Calculated properties

compound & case & functional & mean length of the stretching bonds [Å] \\
\hline
α-cristobalite SiO2(101) with 4.9 single silanols per nm² & band of the Mo-O stretch of O bonded to Mo (one mode per cell) at the reacting site before the step O-MoOCl3* + H2S → O-MoOCl2(SH)* + HCl (earlier: MoOCl4 binds at O-H and loses Cl as HCl), 1.6 nm² cell & GGA-PBEsol & 1.658 \\